(101) surface of α-cristobalite SiO2 with a single-silanol density of 4.9 nm⁻², Cl atom (bonded to Al; accepting 2 H bonds from O) of intact adsorbed [AlMe2Cl]2, adsorbed at an areal density of 0.61/nm²; r2SCAN ΔSCF on r2SCAN+rVV10 geometries (remark: not checked against measurements; partly dissociated, with a bond stretched by over 18%); core-level Cl 2p3/2 binding-energy shift (relative to Cl bonded to 2 Al in gaseous [AlMe2Cl]2) -1.33 eV; initial-state part of the Cl 2p3/2 shift (relative to Cl bonded to 2 Al in gaseous [AlMe2Cl]2) -0.71 eV; final-state (screening) part of the Cl 2p3/2 shift (relative to Cl bonded to 2 Al in gaseous [AlMe2Cl]2) -0.62 eV
AlN(0001) with a 3:4 ratio of adsorbed F to top-layer Al, Cl atom (bonded to Si, and to Al of the surface; Cl-Si 2.34 Å, Cl-surface Al 2.33 Å; one of 2 alike) of intact adsorbed SiCl4, adsorbed at an areal density of 1.00/nm²; PBEsol ΔSCF on r2SCAN+rVV10 geometries (remark: not checked against measurements; the slab has an unscreened polarization field; at best metastable, as a reacted form is lower; a bond of the surface opens); core-level Cl 2p3/2 binding-energy shift (relative to Cl bonded to Si in gaseous SiCl4) -0.69 eV
hydroxylated (-111) surface of monoclinic HfO2 (2.3 terminal OH/nm², 2.3 bridging OH/nm², 2.3 H2O/nm²), Cl atom (bonded to Hf of the surface; accepting an H bond from O; Cl-surface Hf 2.56 Å) of reacted Si2Cl6 (split into Cl4Si2 (on O) and 2 × Cl (on Hf)), adsorbed at an areal density of 0.76/nm²; PBEsol ΔSCF on r2SCAN+rVV10 geometries (remark: not checked against measurements; other products may be lower); core-level Cl 2p3/2 binding-energy shift (relative to Cl bonded to Si in gaseous Si2Cl6) -3.70 eV
clean NiSi(010) (Pnma setting, b the shortest axis), Cl atom (bonded to Ta, and to Ni of the surface; Cl-Ta 2.44 Å, Cl-surface Ni 2.31 Å) of intact adsorbed TaCl5, adsorbed at an areal density of 0.89/nm²; RPBE ΔSCF on r2SCAN+rVV10 geometries (remark: not checked against measurements; the thin slab distorts; the surface is metastable, as it has a lower form; at best metastable, as a reacted form is lower); core-level Cl 2p3/2 binding-energy shift (relative to Cl bonded to Ta in gaseous TaCl5, a mean over 5 such atoms, after adding the adsorbate-free surface's work function) -2.50 eV
clean (110) surface of molybdenum, Cl atom (bonded to Ta, and to 2 Mo of the surface; one of 2 alike) of intact adsorbed TaCl5, adsorbed at an areal density of 0.89/nm²; RPBE ΔSCF on r2SCAN+rVV10 geometries (remark: not checked against measurements; at best metastable, as a reacted form is lower); core-level Cl 2p3/2 binding-energy shift (relative to Cl bonded to Ta in gaseous TaCl5, a mean over 5 such atoms, after adding the adsorbate-free surface's work function) -2.22 eV